Calculated properties

Crystal  Case  Theory  Remark  Fermi contact term for ⁶⁹Ga [MHz]  Ga-69 dipolar hyperfine constant A_dip (A∥ = A_iso + 2A_dip) [MHz]
monoclinic gallia  Ga-site vanadium, charge +1, spin 1/2, on the Ga site with 6 O at a mean 2.00 Å, about Cs symmetry, nucleus: Ga with 4 O at 1.82 to 1.87 Å, 3.32 Å from the atom with the most spin, mean of 2 alike  r2SCAN on HSE06 geometries  the isotropic part lacks core polarization; in a test radical the isotropic part was over 25% off the all-electron value  63.0  2.40
gallium(III) nitride  Ge_Ga-Va_N, charge +1, spin 1/2, about C3v symmetry, nucleus: Ga with 4 N at 1.94 to 1.97 Å, 3.23 Å from the atom with the most spin, mean of 3 alike  r2SCAN on HSE06 geometries  the isotropic part lacks core polarization; in a test radical the isotropic part was over 25% off the all-electron value  39.1  3.92
gallium(III) arsenide  Ga_As-Si_As, charge +1, spin 1, about Cs symmetry, nucleus: Ga with 3 Ga at 2.55 to 2.59 Å, part of the defect and with the most spin  r2SCAN on HSE06 geometries  the ground state is unsure; the isotropic part lacks core polarization; in a test radical the isotropic part was over 25% off the all-electron value  -181  -38.7